crystal; space group; case; method; remark; result
Th3Al2; P4/mbm; Sr substituting for Th (14-fold site), 1 in 18; PBEsol; doubtful: the cell's symmetry or starting geometry may have kept it from a lower structure; density of states within about 0.4 eV of the Fermi level 1.063 states/eV per atom
Pb3SSe2; Immm; (001) surface, 13.0 Å thick; PET-OMAD-S (machine-learned potential); -; surface energy 0.36 J/m2
Al2GaPAs2; P3m1; (11-20) surface, 4.0 Å thick; SCAN; -; ionization potential 5.87 eV
Ta2C; -; (10-10) film, about 8 Å thick, with Nb for the outermost Ta; PBEsol; -; density of states within about 0.2 eV of the Fermi level 0.759 states/eV per atom
ordered Sn0.5Ge0.5O2; Cmmm; (100) surface, 6.5 Å thick; PBEsol; -; electron affinity 6.98 eV
Co4Ag3Pd; R-3m; -; EAM (force field); -; bulk modulus 167 GPa
In3PAsSb; Cm; -; r2SCAN; -; "lattice constant a 19.03 Å; lattice constant b 4.374 Å; lattice constant c 8.766 Å; density 5.351 g/cm³; mean distance to the nearest neighbour 2.630 Å; β of the conventional cell 103.3 °"
ScMgSe2I; I-4m2; -; HSEsol; -; "computed widest gap near the Fermi level 2.601 eV; computed gap between filled and empty levels 2.601 eV"
ScTi3N4; R-3m; Nb substituting for Ti (site 1 of 2), 8.33% Nb; r2SCAN+D3(BJ)-ATM; -; density of states within about 0.4 eV of the Fermi level 0.351 states/eV per atom
InGa2SbBi2; P3m1; -; r2SCAN; -; density of states within about 0.4 eV of the Fermi level 0.080 states/eV per atom
HfPdSi (hafnium palladium silicide); Pnma; -; PET-MAD-S 1.6 (machine-learned potential); -; formation energy -0.98 eV/atom
Hf4TaC5; I4/m; neutral C vacancy (next to 4 Hf and 2 Ta), 30-atom cell; PBEsol; -; density of states within about 0.4 eV of the Fermi level 0.189 states/eV per atom